| compound | space group | theory | nearest-neighbour U–O distance [Å] | nearest-neighbour Ac–O distance [Å] | nearest-neighbour Ba–O distance [Å] |
|---|---|---|---|---|---|
| monoclinic Ba2AcUO6 (barium actinium uranium oxide) | P2_1/c | r2SCAN+U | 2.16 | 2.48 | 2.67 |